Calculated properties

Q: What does r2SCAN with the coupling to phonons give for the zirconium nitride Zr6N5 in C2/m?
A: The linear specific heat coefficient at the r2SCAN level is 14.90 mJ/(mol K²).

Q: What does r2SCAN with the coupling to phonons give for Ti4SiC3 MAX phase?
A: The linear specific heat coefficient at the r2SCAN level is 11.35 mJ/(mol K²).

Q: What does r2SCAN with the coupling to phonons give for Sr3AuSn3 in C2/m?
A: The linear specific heat coefficient at the r2SCAN level is 5.84 mJ/(mol K²).

Q: What does r2SCAN with the coupling to phonons give for TiPt6Sn intermetallic in Fm-3m?
A: The linear specific heat coefficient at the r2SCAN level is 4.63 mJ/(mol K²).